Computed values

fcc silver (110) on cubic rubidium hexachloroplatinate (110) | r2SCAN+rVV10 | closest atomic contact across the interface: 2.62 Å | interface dipole potential step ΔV: -1.01 eV
bcc molybdenum (110) on cubic copper(I) iodide (110) | r2SCAN+rVV10 (remark: this method failed a lab check: work of separation) | W_sep: 1.56 J/m²
rhombohedral KYS2 (10-14) with a hexagonal tantalum diboride (10-11) overlayer | r2SCAN+rVV10 with HSE06 band edges (remark: this method failed a lab check: a barrier's change between two metals on one substrate) | electron injection barrier: 0.974 eV | hole injection barrier: 2.28 eV
cubic TiRu (111) on hexagonal cadmium sulfide (0001)B, lattice match 4 | r2SCAN+rVV10 (remark: this method failed a lab check: work of separation) | W_sep: 3.03 J/m²
zinc selenide (110)/strontium interface | r2SCAN meta-GGA | interfacial energy: -3.85 J/m²
Hf2TcIn (space group Fm-3m) | r2SCAN meta-GGA | modulus of rigidity (G): 46 GPa | Young modulus: 126 GPa
Fd-3m ZnAl2O4(110) on P31c Si3N4(10-10) | r2SCAN+rVV10 | W_sep: 3.54 J/m² | closest atomic contact across the interface: 1.58 Å | interface dipole potential step ΔV: -0.808 eV
P63/mmc AuSn(10-10) on I41/amd Mo2N(001) | r2SCAN+rVV10 | W_sep: 2.30 J/m² | closest atomic contact across the interface: 2.62 Å | contact potential difference (CPD): 0.655 eV
orthorhombic Bi2CaO9Ta2 | HSE06 hybrid DFT | computed E_g: 4.21 eV
hexagonal tungsten mononitride (0001) on cubic indium arsenide (111)A | r2SCAN+rVV10 (remark: this method failed a lab check: work of separation) | W_sep: 3.26 J/m²
interface of gallium arsenide with In0.0625Al0.25Ga0.6875As (substrate: GaAs(001)) | HSE06 + spin-orbit coupling | band offset CBM(In0.0625Al0.25Ga0.6875As) − CBM(GaAs): 0.134 eV | band offset VBM(GaAs) − VBM(In0.0625Al0.25Ga0.6875As): 0.109 eV | computed bandgap of GaAs: 1.30 eV | computed bandgap of In0.0625Al0.25Ga0.6875As: 1.55 eV
Nb10Sn3Ge3 (space group Fmm2) | r2SCAN meta-GGA | modulus of rigidity (G): 91 GPa | Young modulus: 232 GPa